Simulation summary

| Crystal | System | Method | Remark | Result |
|---|---|---|---|---|
| an O vacancy near the interface of amorphous SiO2 on amorphous InGaZnO4 | 1.2 Å into the amorphous InGaZnO4 from interface 2, at a site bonded to 3 In | HISS | one site in one model; a metastable level in HSE06; the same calculation in HSE06 missed its lab check | +1/0 trap level above the valence band edge of amorphous InGaZnO4 2.29 eV |
| defect complex of Sn_Ga and H near the interface of amorphous Al2O3 on amorphous InGaZnO4 | at a depth of 0.6 Å in amorphous InGaZnO4 from interface 1 | r2SCAN | one site in one model; one charge is only metastable; the glass itself may hold the carrier; includes a wider rearrangement of the stack; the same calculation in HSE06 missed its lab check | +2/0 trap level above the valence band edge of amorphous InGaZnO4 1.76 eV |